triclinic C$_{4}$H$_{6}$O$_{2}$S$_{2}$ (P$\bar{1}$, triclinic) by r2SCAN+rVV10 → calculated E$_{g}$ (direct) 2.798 eV
β-MnO$_{2}$ (P4$_{2}$/mnm, tetragonal), +0.75% biaxial strain in the (001) plane by r2SCAN → magnetization M 0.0 μB per atom
tetragonal Pd3 Pt1 Y4 (P4/mmm, tetragonal) by LDA → density of electronic states g(E) within roughly 0.2 eV on either side of the Fermi level 0.613 states/eV per atom
trigonal Au3 Co3 In5 Pd1 (P3m1, trigonal) by HSE06 → magnetization M 0.5 μB per atom